First-principles data

We ran PET-OMat-S (machine-learned potential) on ordered Mg0.5Cd0.5Se (space group Pmn21) and found that its ΔE relative to the I-42d configuration is 0.508 meV atom⁻¹. We ran SevenNet-0+D3(BJ) (machine-learned potential) on ZnSnP2 (zinc tin diphosphide) (space group Aem2) and found that its ΔE relative to the I-42d configuration is 26.37 meV atom⁻¹.